First-principles data

Calculations on Mn2CrSe3S (space group Cm) (at 300 K) with r2SCAN yield a median mean free path of heat carriers of 11 nm, a median velocity of the phonons responsible for heat conduction of 2.1 km/s and a median relaxation time τ of the heat carriers of 4.9 ps. With r2SCAN+rVV10, we obtain for γ′-GaSe (at 300 kelvin) a median mean free path of heat carriers of 120 nm, a median velocity of the phonons responsible for heat conduction of 2.2 km/s and a median relaxation time τ of the heat carriers of 47 ps. With r2SCAN, we obtain for Ca₅MnP₄ (space group No. 8) (at 300 kelvin) a median mean free path of heat carriers of 21 nm, a median velocity of the phonons responsible for heat conduction of 3.1 km/s and a median relaxation time τ of the heat carriers of 5.6 ps. Calculations on Co3S4 (space group Fd-3m) (at 300 K) with r2SCAN yield a median mean free path of heat carriers of 170 nm, a median velocity of the phonons responsible for heat conduction of 3.5 km/s and a median relaxation time τ of the heat carriers of 40 ps. Calculations on Ca₃Cu₂Zn₂P₄ (space group No. 164) (at 600 kelvin) with r2SCAN yield a median mean free path of heat carriers of 17 nm, a median velocity of the phonons responsible for heat conduction of 3.0 km/s and a median relaxation time τ of the heat carriers of 5.6 ps. With r2SCAN+rVV10, we obtain for MgGa2Se2S2 (space group R-3m) (at 600 K) a median mean free path of heat carriers of 33 nm, a median velocity of the phonons responsible for heat conduction of 2.4 km/s and a median relaxation time τ of the heat carriers of 13 ps. With r2SCAN, we obtain for Cu8O7 (space group Cm) (at 300 K) a median mean free path of heat carriers of 46 nm, a median velocity of the phonons responsible for heat conduction of 3.2 km/s and a median relaxation time τ of the heat carriers of 14 ps. Calculations on PtSn₃S₈ (space group No. 166) (at 300 kelvin) with r2SCAN+rVV10 yield a median mean free path of heat carriers of 100 nm, a median velocity of the phonons responsible for heat conduction of 3.1 km/s and a median relaxation time τ of the heat carriers of 27 ps. Calculations on SrVTeO₆ (space group No. 149) (at 600 kelvin) with r2SCAN yield a median mean free path of heat carriers of 8.2 nm, a median velocity of the phonons responsible for heat conduction of 3.1 km/s and a median relaxation time τ of the heat carriers of 2.5 ps. With r2SCAN, we obtain for PdInTaO6 (space group P42nm) (at 300 K) a median mean free path of heat carriers of 90 nm, a median velocity of the phonons responsible for heat conduction of 3.2 km/s and a median relaxation time τ of the heat carriers of 25 ps. Calculations on InAl2N3 (space group Cmc21) (at 300 K) with r2SCAN yield a median mean free path of heat carriers of 780 nm, a median velocity of the phonons responsible for heat conduction of 4.2 km/s and a median relaxation time τ of the heat carriers of 180 ps. With r2SCAN, we obtain for BaEu₂PtO₅ (space group No. 117) (at 300 kelvin) a median mean free path of heat carriers of 6.1 nm, a median velocity of the phonons responsible for heat conduction of 2.2 km/s and a median relaxation time τ of the heat carriers of 3.3 ps.